Calculated properties

Task: estimate the PBEsol on HSE06 geometries result for Al on Zr's site next to W on Hf's site in HfZrO4 (space group Pc) (polar orthorhombic phase, Hf and Zr in alternate (001) planes, charge -3, spin 1, about C1 symmetry, nucleus: Zr with 7 O at 2.06 to 2.45 Å and 1 W at 2.77 Å, 2.77 Å from the atom with the most spin) (remark: hardly checked against measurements for such a metal; the isotropic part lacks core polarization).
Answer: axial hyperfine parameter b of ⁹¹Zr (defined by A∥ = a + 2b) 1.10 MHz

Task: estimate the rev-vdW-DF2 on r2SCAN+rVV10 geometries result for the reaction In-O + NH3 → In-NH2 + H-O of one molecule with one In-O bond in non-crystalline In2O3 (for one 2.16 Å bond chosen as representative, with 6 O around the In under attack and 4 In around the leaving O, at 100°, 110° and 127° to the bond) (remark: barely checked against measurements; a learned potential made the glass; other bonds change too; probably about 0.2 eV too low, to judge by coupled cluster on molecules; the search is unsure in glasses with a metal; includes the molecule's move from another atom, where it may react more easily).
Answer: activation energy Ea from the lowest-energy pre-reaction state at the bond 0.50 eV

Q: What does r2SCAN give for an O atom (bonded to 2 Ga and 1 Zn; 3.80 Å from the defect) at an O vacancy holding two H (charge +2; as one H on metal and a hydroxyl; the missing O was bonded to 2 Ga and 1 Zn; nearest metals Ga at 1.9 Å, Ga at 1.9 Å, Ga at 3.5 Å, Zn at 3.8 Å and Ga at 3.8 Å) in a-Ga-Zn-O (cation ratio Ga:Zn = 1:1) (remark: not checked against measurements; a learned potential made the glass; includes a lasting rearrangement of the glass; without the cell's charged background, about 0.2 eV higher per unit of positive charge; with the core hole its sign may differ)?
A: The ΔEB(O 1s, initial state) with respect to the pristine-film O average is -0.02 eV and the O 1s binding energy shift in the initial-state approximation, relative to the same atom without the defect is 0.02 eV.

Q: What does HSE06 give for Sn on In's site next to Zn on Ga's site in InGaZnO4 (space group P2/m) (with its cations ordered, on the In site with 6 O neighbours at a mean 2.19 Å, net spin 1 μB at charge +1 and 0 μB at charge 0) (remark: such barriers missed their lab check, and real ones can be far lower)?
A: The Eb,n (classical, CC diagram, q = +1 before capture) is 0.47 eV.

Q: What does r2SCAN-D4 on a saddle from the learned potential OrbMol-v2 give for Rh(hfac)(CO)2(g) + N2H4(g) → Rh(NH2NH)(CO)2(g) + Hhfac(g) (Hhfac: hexafluoroacetylacetone (enol), hfac: hexafluoroacetylacetonate) (remark: not checked against measurements; DFT didn't confirm this saddle)?
A: The ΔEel(separated reactants → TS) for step 2 of 2 on the singlet potential energy surface is 14.5 kJ mol⁻¹.

Task: estimate the ωB97M-V//ωB97X-D3(BJ) result for the reaction of Hf(CH3O)3I with HI to form Hf(CH3O)2I2 and CH3OH in the gas phase (remark: this method missed its lab check on activation energies).
Answer: H(TS) − H(separated reactants) at 298 K on the singlet (S = 0) surface 0.1 kJ mol⁻¹

Task: estimate the optB88-vdW//rev-vdW-DF2 result for dissociation of adsorbed Al(CH3)2F into Al(CH3)2* and F* on Al-terminated ZrAl3(110) (D0₂₃ structure) (remark: this method puts whole depositions too far uphill).
Answer: reaction energy with each species adsorbed separately 0.31 eV

Task: estimate the PBEsol on r2SCAN+rVV10 geometries result for a wurtzite AlN(0001) film sandwiched between Ti-terminated TiN(111) electrodes under short-circuit conditions (8 cation planes thick, rock-salt TiN strained to fit the film, abrupt single-domain model, with 1/3 N removed for each outermost cation at its top interface, polarized away from the top interface) (remark: not checked against measurements; includes any change in the interface's reconstruction).
Answer: energy change from the stoichiometric interface (relative to N2 at 0 K, uncorrected) 3.46 eV per N removed

Task: estimate the r2SCAN ΔSCF on r2SCAN+rVV10 geometries result for a Zn atom (bonded to 5 O and Sn of the surface) of the adsorbed product of the step O-H* + O-ZnEt* → (O)2Zn* + C2H6 (earlier: ZnEt2 binds at O-H and loses Et as C2H6) on hydroxylated rutile SnO2(110), with 4.7 terminal OH and 4.7 bridging OH per nm² (coverage 0.78 per nm²) (remark: its lab check passed, but had no case like this; its calibration, in a metal, may not carry over; the product may have lower forms).
Answer: Zn 2p3/2 binding energy (referenced to the vacuum level of the adsorbate-free surface, calibrated to one measured line) 1027.86 eV

Task: estimate the r2SCAN result for the (V_Te–In_Cd) defect complex in CdTe (charge +1, atom: Te with 3 Cd at 2.81 to 2.84 Å and 1 In at 3.11 Å, 3.1 Å from the defect).
Answer: net Bader charge on Te in the ground state -0.62 e and change in Te Bader charge relative to the perfect crystal -0.02 e

Task: estimate the PBEsol on HSE06 geometries result for Sr_Hf in o-HfO2 (space group Pca21) (charge -1, spin 1/2, about C1 symmetry, nucleus: Sr with 8 O at 2.32 to 3.04 Å, part of the defect, 2.33 Å from the atom with the most spin) (remark: this charge is never the stable one; the electron may be partly the host's own; the isotropic part lacks core polarization).
Answer: a_iso(⁸⁷Sr) -13.8 MHz and ⁸⁷Sr anisotropic hyperfine coupling b (A∥ = a + 2b) -7.10 MHz

Task: estimate the r2SCAN result for an O atom (bonded to 2 In and 2 Zn; 2.46 Å from the defect) at interstitial H (charge -1; as H on metal; nearest metals In at 1.8 Å, In at 2.1 Å, In at 2.4 Å, Zn at 3.0 Å and Zn at 3.1 Å) in a-In-Zn-O (cation ratio In:Zn = 2:1) (remark: such values missed their lab check; a learned potential made the glass; usually not the lowest form at this charge).
Answer: nuclear quadrupole coupling constant C_Q of ¹⁷O -1.91 MHz and quadrupole asymmetry parameter η 0.77

Q: What does LAK on r2SCAN geometries give for an O atom (bonded to 1 In and 2 Ga at 1.83 to 2.28 Å) in amorphous In-Ga-Zn-O (In:Ga:Zn = 1:2:1) (non-defective cell, melt-quench realization 8) (remark: such values missed their lab check; a learned potential made the glass)?
A: The nuclear quadrupole coupling constant C_Q of ¹⁷O is 4.26 MHz.

Q: What does PBEsol on HSE06 geometries give for an O vacancy with added 2 H (charge +2; 6.8 Å into the amorphous InGaZnO4 from the interface; nearest its centre are H at 0.5 Å, In at 1.8 Å and H at 1.9 Å) in a stack of a-Al2O3 on a-InGaZnO4 (remark: atoms' shifts narrowly missed their lab check; one small model of the interface; includes a wider rearrangement of the stack; atoms move off their sites)?
A: The initial-state O 1s binding energy shift due to the defect, for a single atom 3.7 Å from the defect centre is 1.01 eV, the initial-state O 1s binding energy shift due to the defect, for a single atom 3.8 Å from the defect centre is 0.39 eV, the initial-state In 3d binding energy shift due to the defect, for a single atom 3.8 Å from the defect centre is 0.59 eV, the initial-state O 1s binding energy shift due to the defect, for a single atom 4.0 Å from the defect centre is 0.44 eV, the initial-state In 3d binding energy shift due to the defect, for a single atom 4.3 Å from the defect centre is 0.43 eV and the initial-state Ga 2p binding energy shift due to the defect, for a single atom 4.4 Å from the defect centre is 0.61 eV.

Task: estimate the PBEsol on HSE06 geometries result for Al on Si's site next to Ti on Hf's site in HfSiO4 (space group I41/amd) (charge +2, spin 3/2, about C1 symmetry, nucleus: Ti with 7 O at 1.93 to 2.30 Å, part of the defect, 4.64 Å from the atom with the most spin) (remark: transition-metal guests' couplings missed their lab check; much of the isotropic part may be the PAW potential's error; the orbital term is left out, and may be large).
Answer: isotropic part of the ⁴⁷Ti hyperfine tensor 1.04 MHz

Q: What does ωB97M-V/SMD//B3LYP-D4 with 12 explicit outer waters give for aqueous [Cu(H3SiO4)2]⁻ (linear, singlet, ligand bound by 2 O, protonated at O ×6; ligand, in any protonation state: silicate)?
A: The sum of IAO charges on the outer-shell water molecules is -0.13 e.

Task: estimate the RPBE on rescaled r2SCAN geometries result for a freestanding 0.58-nm-diameter nanowire oriented along the [2-1-10] direction of trigonal Al3Pd2 (space group P-3m1) (wire stoichiometry Al4Pd3, 7 atoms in the 1D unit cell) (remark: this method missed its lab check on elements' work functions).
Answer: work function Φ 4.16 eV

Q: What does PBEsol give for As substituting for Si at the coincidence NiSi2–TiN interface (Si-terminated NiSi2(111), Ti-terminated TiN(111)) (one impurity atom per 0.88 nm², near-coincidence match of 7:12 surface cells, in-plane rotation 10.9°, misfit accommodated by straining TiN -2.8% and -2.8%) (remark: not checked against measurements; an idealized interface, with no sites tried inside the TiN)?
A: The segregation energy at the most stable site, relative to a substitutional site in bulk NiSi2 (negative = favorable segregation) is -0.64 eV.

Q: What does r2SCAN ΔSCF on r2SCAN+rVV10 geometries give for an O atom (bonded to 2 Si of the surface; one of 3 alike) of reacted O3 (split into 3 × O (on Si)) on bare Si0.5Ge0.5(100) slab with surface dimers buckled in a p(2 × 2) pattern (adsorbed at a surface density of 0.82 × 10¹⁴ per cm²) (remark: not checked against measurements; one random arrangement of the alloy; other products may be lower)?
A: The chemical shift ΔEb of the oxygen 1s binding energy relative to oxygen bonded to oxygen in O3 vapour is -5.66 eV, the O 1s initial-state shift vs O bound to O in gaseous O3 is -2.60 eV and the final-state contribution to the O 1s core-level shift relative to O bonded to O in gas-phase O3 is -3.06 eV.

Q: What does r2SCAN+rVV10//rev-vdW-DF2 give for the reaction NiCp(NO)* → Ni(NO)* + (Cp)* on Al-terminated Ni2Al3(10-11) (remark: this method puts whole depositions too far uphill; a ligand is bound by another atom than usual)?
A: The reaction energy with each species adsorbed separately is -0.41 eV.

Q: What does LDA give for Sc-doped, O-deficient tetragonal ZrO2 (P42/nmc) with Sc on 12.5% of cation sites and compensating vacancies on 3.12% of O sites (coherent with the (111) plane of the polar phase at -2% biaxial strain, in its own most stable orientation, one SQS supercell (Zr28Sc4O62)) (remark: not checked against measurements)?
A: The ⟨ε∞⟩ is 5.48.

Task: estimate the optB88-vdW//rev-vdW-DF2 result for the reaction AlH2(Me-amd)* → AlH2* + Me-amd* on Al/Cu-terminated θ-CuAl2(101) (Me-amd: N,N'-dimethylacetamidinate) (remark: this method puts whole depositions too far uphill).
Answer: reaction energy with each species adsorbed separately 0.31 eV

Q: What does LDA give for perovskite BaTiO3 with 4 Na for Ba and 4 Nb for Ti in 8 formula units (one quasi-random cell, stress-free, space group Cc, pseudocubic axes a ≤ b ≤ c, single domain at 0 K and fixed strain) (remark: the same calculation in r2SCAN+rVV10 missed its lab check; the cell is polar, so this may be a frozen ferroelectric's response)?
A: The lowest principal value of the static dielectric constant κ is 57.6, the intermediate principal static relative permittivity is 90.3 and the ε_static (largest eigenvalue) is 115.

Q: What does r2SCAN give for an O atom (bonded to 1 In and 2 Ga; 3.04 Å from the defect) at interstitial H (charge -1; as H on metal; nearest metals In at 1.9 Å, In at 1.9 Å, Ga at 2.3 Å, In at 3.2 Å and Ga at 3.3 Å) in a-In-Ga-O (cation ratio In:Ga = 2:1) (remark: such values missed their lab check; a learned potential made the glass; usually not the lowest form at this charge)?
A: The nuclear quadrupole coupling constant C_Q of ¹⁷O is 3.37 MHz and the quadrupole asymmetry parameter η is 0.63.

Task: estimate the r2SCAN result for an O atom (bonded to 1 In and 3 Zn; 2.98 Å from the defect) at an O vacancy (charge 0; the missing O was bonded to 2 In and 2 Zn; nearest metals Zn at 1.8 Å, In at 2.2 Å, In at 2.2 Å, Zn at 2.4 Å and Zn at 3.1 Å) in a-In-Zn-O (cation ratio In:Zn = 1:3) (remark: such values missed their lab check; a learned potential made the glass; it may ionize in a larger cell).
Answer: nuclear quadrupole coupling constant C_Q of ¹⁷O -2.59 MHz and quadrupole asymmetry parameter η 0.48

Task: estimate the transition-state theory on RPBE//r2SCAN+rVV10 result for the etch step (*Ge)SiHCl2 + HF(g) → *GeH + SiHCl2F(g) (HF breaking the last Si-Ge back bond) on H-terminated Ge(111) (one H per surface Ge atom) (1.25 nm² surface cell) (remark: r2SCAN+rVV10 missed its lab check on barriers).
Answer: log10 reaction rate (s⁻¹ per free site, from gas, 1 Torr, 25 °C) -21.7, log10 reaction rate (s⁻¹ per free site, from gas, 1 Torr, 250 °C) -11.2 and log10 reaction rate (s⁻¹ per free site, from gas, 1 Torr, 600 °C) -5.5

Task: estimate the LAK on r2SCAN geometries result for an In atom (bonded to 6 O at 2.07 to 2.36 Å) (the higher in coupling of 2 such) in amorphous In-Ga-Zn-O (In:Ga:Zn = 2:3:1) (non-defective cell, melt-quench realization 6) (remark: such values missed their lab check, which had only other elements; a learned potential made the glass; the sign means little, as η is near 1).
Answer: ¹¹⁵In quadrupolar coupling constant C_Q -232 MHz

Task: estimate the LAK with a full core hole on r2SCAN geometries result for an O atom (neighbours Ga at 1.84 Å (which has 4 O), Ga at 2.08 Å (5 O), Ga at 2.18 Å (5 O), In at 2.23 Å (6 O)) in a-In-Ga-O (cation ratio In:Ga = 1:1) (non-defective cell, melt-quench realization 8, spectrum broadened by 1 eV, photon energies calibrated using the experimental ZnO peak) (remark: such values missed their lab check; a learned potential made the glass).
Answer: O K-edge absorption threshold (taken at a cross-section of 0.25 Mb) 532.10 eV, spectral centroid Ec of the oxygen K-edge absorption in the range 528 to 548 eV 538.68 eV, energy position of peak 1 of 2 in the O K-edge X-ray absorption near-edge structure 534.6 eV and photon energy of O K-edge absorption peak 2 of 2 540.1 eV

Task: estimate the r2SCAN+rVV10//rev-vdW-DF2 result for the reaction Co(tmeda)Cl2* → Co(CH3N(CH3)CH2CHN(CH3)CH3)Cl2* + H* on Co(0001) (tmeda: tetramethylethylenediamine) (remark: this method puts whole depositions too far uphill; a bond is so stretched that an adsorbate may be little more than its pieces).
Answer: reaction energy with each species adsorbed separately 1.01 eV

Task: estimate the rev-vdW-DF2 result for SiHI2 adsorbed on Si-terminated Mo3Si(110) precovered with 5.9 I per nm² (1.35 nm² cell) (remark: the layer rearranges into a higher form than its reference, and a lower one may exist).
Answer: d(Si_ads–Mo_surf), shortest 2.50 Å, shortest bond from adsorbate Si to surface Si 2.69 Å, d(H_ads–Mo_surf), shortest 1.84 Å, d(I_ads–Si_surf), shortest 3.08 Å, longest I–Si bond in the adsorbed species 2.56 Å and Si-H bond length of the adsorbed species 1.64 Å

Task: estimate the LAK on r2SCAN geometries result for an O atom (bonded to 2 In and 1 Ga; 2.56 Å from the defect) at an O vacancy (charge +2; the missing O was bonded to 3 In and 1 Ga; nearest metals Ga at 2.0 Å, In at 2.3 Å, In at 2.7 Å, In at 2.8 Å and In at 3.1 Å) in a-In-Ga-O (cation ratio In:Ga = 3:1) (remark: such values missed their lab check; a learned potential made the glass).
Answer: nuclear quadrupole coupling constant C_Q of ¹⁷O 5.58 MHz

Q: What does r2SCAN give for an O atom (bonded to 3 In and 1 Zn; 3.70 Å from the defect) at an O vacancy holding two H (charge 0; as two H on metals; the missing O was bonded to 1 In and 2 Zn; nearest metals Zn at 1.9 Å, In at 2.1 Å, Zn at 2.1 Å, Zn at 2.8 Å and Zn at 3.0 Å) in amorphous In-Ga-Zn-O (In:Ga:Zn = 5:1:6) (remark: not checked against measurements; a learned potential made the glass; includes a lasting rearrangement of the glass; with the core hole its sign may differ)?
A: The ΔEB(O 1s, initial state) with respect to the pristine-film O average is 0.03 eV and the O 1s binding energy shift in the initial-state approximation, relative to the same atom without the defect is 0.07 eV.